Simulation summary

| Crystal | Case | Method | Remark | Core-level O 1s binding energy (from the vacuum level of the adsorbate-free surface, calibrated to one measured line) [eV] | Core-level O 1s binding-energy shift (relative to the substrate's own line) [eV] | Final-state (screening) part of the O 1s shift (relative to the substrate's own line) [eV] |
|---|---|---|---|---|---|---|
| bare monoclinic-phase HfO2 (001) substrate | surface O atom (bonded to 2 Hf, and to Cl of the adsorbate; 0.1 Å above the adsorbate-free surface's top heavy atom) beside reacted Cl2 (split into Cl (on Hf) and Cl (on O)), adsorbed at a surface density of 0.95 × 10¹⁴ per cm² | r2SCAN ΔSCF on r2SCAN+rVV10 geometries | its lab check passed, but had no case like this; the surface is metastable, as it has a lower form; other products may be lower; less sure, as electrons probably drifted into a level that the hole pulls down | 538.07 | 2.02 | 0.23 |